Calculated properties

Calculations on K₃La₃CeS₈ [R3̄m, rhombohedral] with r²SCAN+rVV10 yield a convex hull distance ΔE_hull of 39 meV atom⁻¹, a cohesive energy per atom of 5.11 eV per atom and a ρ of 3.42 g/cc.

With r²SCAN, we obtain for Ir₄InB₄ [P4₂/n, tetragonal] an imaginary dielectric function ε_2 (interband only) at 0.5 eV of 36, an imaginary dielectric function ε_2 (interband only) at 0.75 eV of 31, an imaginary dielectric function ε_2 (interband only) at 1 eV of 21, an imaginary dielectric function ε_2 (interband only) at 1.25 eV of 20, an imaginary dielectric function ε_2 (interband only) at 1.5 eV of 18 and an imaginary dielectric function ε_2 (interband only) at 2 eV of 17.

Calculations on β-Y₂NCl₃ with r²SCAN yield an electron effective mass m* of 1.80 mₑ.

Calculations on ScZr₂Ni [Cmcm, orthorhombic] with r²SCAN yield an absolute value of eQV_zz/h at the zirconium nucleus of 20.7 MHz, a highest Zr NQR frequency of 5.72 MHz, a main component V_zz of the EFG tensor at Ni of 6.61 ×10²¹ V/m², a Ni-site field-gradient asymmetry parameter of 0.01, an absolute value of eQV_zz/h at the nickel nucleus of 25.9 MHz and a highest Ni NQR frequency of 13.0 MHz.

With r²SCAN, we obtain for Mg₅Ir₄Sn [C2/m, monoclinic] a cell volume per atom of 16 Å3/atom.

With r²SCAN, we obtain for Sc₃CoAu [Fmmm, orthorhombic] a g(E_F) of 0.64 per eV per atom.

With r²SCAN, we obtain for Sc₆SbSe₅ [C2/m, monoclinic] a volume-normalized absorption cross section of a small nanosphere in water (400–700 nm) of 19 μm²/μm³ and a volume-normalized absorption cross section of a small nanosphere in water (700–1350 nm) of 20 μm²/μm³.

Calculations on Y2CuAu [Fm-3m] with r²SCAN yield a cell volume per atom of 22 Å3/atom.

Calculations on Ir₂CrGa [I4/mmm, tetragonal] with r²SCAN yield a logarithmic derivative of the magnetic moment with respect to volume of 1.16 and a hydrostatic bulk modulus of 253 GPa.

Calculations on Y₂Ir₂ZnAl [Ibam, orthorhombic] with r²SCAN yield an Al 3p orbital occupancy per atom of 2.2 and an Al 3p-band center vs. E_F (occupied states) of -4.11 eV.

With r²SCAN, we obtain for La₃SmN₄ [P2/c, monoclinic] a formation energy from the elements of -1.6 eV per atom.

Calculations on NaP₂ [C2/m, monoclinic] with r²SCAN yield an electron DOS effective mass of 0.72 mₑ, an effective density of states in the conduction band at 300 K of 1.5e+19 per cm³, a CB1–CB2 separation of 0.54 eV, a m_h of 0.61 mₑ, a m*_DOS,h of 0.92 mₑ and an effective density of states for holes at T = 300 K of 2.2e+19 per cm³.